amorphous InGaZnO4 surface at a coverage of 6.9 OH per nm², Zn atom (bonded to 2 C, and to O of the surface) of intact adsorbed ZnMe2, surface concentration Γ = 0.86 nm⁻² by r2SCAN ΔSCF on r2SCAN+rVV10 geometries (remark: its lab check passed, but had no case like this; one small patch, and a learned potential made the glass; the surface is metastable, as it has a lower form; its calibration, in a metal, may not carry over) -> core-level Zn 2p3/2 binding energy (from the vacuum level of the adsorbate-free surface, calibrated to one measured line) 1026.50 eV
bare wurtzite ZnO(10-10), surface Zn atom (bonded to O, and to 2 N of the adsorbate; 1.5 Å above the adsorbate-free surface's top heavy atom) beside the adsorbed product of the step Hf(NMe2)3* → Hf(NMe2)2* + NMe2* (earlier: Hf(NMe2)4 dissociates at its bond to NMe2), coverage 0.75 per nm² by HSE06 ΔSCF on r2SCAN+rVV10 geometries (remark: its lab check passed, but had no case like this; its calibration, in a metal, may not carry over; the product may have lower forms) -> core-level Zn 2p3/2 binding energy (from the vacuum level of the adsorbate-free surface, calibrated to one measured line) 1027.62 eV